Simulation summary

formula	symmetry	case	functional	density of states within about 0.4 eV of the Fermi level [states/eV per atom]
Y2Pd3AgAl4	P-4m2	neutral palladium monovacancy (4-fold site), calculated in a cell of 30 atoms	r²SCAN	0.576